{"formula": "trigonal Mn2GeBr6", "sg": "P-31c", "xc": "HLE16", "highest spin magnetic moment among all atomic sites [μ_B]": 4.637}
{"formula": "AgHoO2", "sg": "R-3m", "case": "on the lattice of NaHoO2", "xc": "LDA", "highest spin magnetic moment among all atomic sites [μ_B]": 3.807}
{"formula": "W2MoVTe8", "sg": "P3m1", "case": "+1.5% biaxial strain in the (0001) plane", "xc": "r²SCANh", "highest spin magnetic moment among all atomic sites [μ_B]": 1.396}
{"formula": "orthorhombic MnSeO4", "sg": "Cmcm", "case": "-1.5% biaxial strain parallel to (001)", "xc": "HSE06", "highest spin magnetic moment among all atomic sites [μ_B]": 4.596, "observed": "unstrained MnSeO4 (α, NiSO4 type, Cmcm): ordered moment = 4.76 μB (for Mn, 5 K, neutron diffraction)"}